Computed values

Formula & Symmetry & System & Theory & Remark & Calculated band-gap energy [eV] & experiment \\
\hline
GdCuO2 & P63/mmc & -2% biaxial strain in the (0001) plane & DD-r2SCANH & - & 4.2 & - \\
AuGeTaO5 & C2/c & - & DSH+SOC & - & 3.7 & - \\
CaSn₂Br₆ & No. 166 & lattice parameters set to CaPb₂Br₆ values & SOGGA & - & 1.9 & - \\
NbCoGe & No. 186 & - & PBEsol & - & 0.0 & - \\
Rb₂HgTe & No. 225 & lattice parameters set to K₂HgTe values & HSE06 & - & 2.6 & - \\
LaAgMg₅ & No. 123 & - & HSE06 & - & 0.0 & - \\
Cu₂HgGeS₂Te₂ & No. 42 & - & HSE06 & doubtful & 0.6 & - \\
GaPSSe₃ & No. 1 & - & HISS & - & 3.0 & - \\
BaCu₂Al₃ & No. 191 & - & PBEsol & - & 0.0 & - \\
cubic WO₃ & - & - & r2SCAN & - & 0.9 & WO3 (P21/c): band gap = 2.6 eV (bulk) \\
BaMg₂Ge₂ & No. 69 & - & HISS & - & 0.0 & - \\
TiNbMoAl & No. 99 & - & r2SCAN+SOC & - & 0.0 & - \\